tetragonal Cd4SSe2Te (space group P-4m2, no. 115), +1% [001] uniaxial strain
functional: PBEsol+D3(BJ)
theoretical band gap Eg: 0.33 eV

monoclinic K3CeSb2S8 (space group P2_1/c, no. 14)
functional: HSEsol
theoretical band gap Eg: 2.57 eV